Computed values

Crystal; Space group; System; Method; Remark; Result
ordered Hg0.25Zn0.75S; P3m1; +1% biaxial strain in the (10-10) plane; PBE0@PBE; -; calculated smallest direct gap 2.555 eV
zinc-blende AlAs; F-43m; +6.75% shear strain between [110] and [001]; RPBE; -; "energy relative to the unstrained cell 17.14 meV/atom; shear stress 3.369 GPa"
CoPdNi2Si2Ge2; Pm; -; r2SCAN; -; volume 13.2 Å³ per atom
Hf3C2; P63/mmc; -; PET-MAD-S 1.6 (machine-learned potential); -; formation energy -0.80 eV per atom
ordered W0.5Mo0.5; Cmme; -; EAM (force field); -; lowest optical phonon at the zone centre (negative if imaginary) 101.6 cm⁻¹
In2GaAlP2As2; P1; -; PBE+D3(BJ); doubtful: it includes the strain energy of another functional's geometry; formation energy -0.28 eV per atom
InGa5P5As; P3m1; -1% uniaxial strain along [0001]; PBE; -; calculated band gap 0.79 eV
ordered Hf0.5Zr0.5O2; Pmmn; -; revTPSS; -; mean electron effective mass 0.90 electron masses
LaScAl2O6; P-3m1; -; SevenNet-0 (machine-learned potential); -; bulk modulus 158 GPa
RbScCuN2; P-4m2; -; SevenNet-0 (machine-learned potential); -; lowest optical phonon at the zone centre (negative if imaginary) -50.04 cm⁻¹
Pb6S5Se; C2/m; -; PBEsol; -; "shortest distance from Se to its first shell of neighbours 2.964 Å; longest distance from Se to its first shell of neighbours 3.023 Å"
Cd2Zn3S5; R3m; -; PBEsol; -; "lattice constant a 3.906 Å; lattice constant c 48.51 Å; density 4.517 g/cm³; mean distance to the nearest neighbour 2.358 Å; shortest distance from S to its first shell of neighbours 2.309 Å; longest distance from S to its first shell of neighbours 2.511 Å"